When a surface In atom (bonded to 4 O, and to Cl of the adsorbate; 0.8 Å below the adsorbate-free surface's top heavy atom) beside reacted TiCl4 (split into Cl3Ti (on In and O) and Cl (on In)) on bixbyite In2O3 exposing an adsorbate-free (111) plane (adsorbed at a surface density of 0.56 × 10¹⁴ per cm²) is calculated with r2SCAN+rVV10 (remark: other products may be lower), the min. In-O bond distance is 2.09 Å, the max. In-O bond distance is 2.18 Å and the indium–chlorine bond distance to the adsorbate is 2.63 Å.